Simulation summary

Formula & Case & Theory & Remark & ⁹¹Zr Fermi contact term A_iso [MHz] \\
\hline
monoclinic ZrO₂ & complex formed by an O self-interstitial and Hf incorporated on the Zr sublattice, charge +1, spin 1/2, about C1 symmetry, nucleus: Zr with 8 O at 2.07 to 2.58 Å, 2.58 Å from the atom with the most spin & PBEsol on HSE06 geometries & this charge is never the stable one; the isotropic part is numerically unsure by about 3 MHz; the isotropic part lacks core polarization & 2.43 \\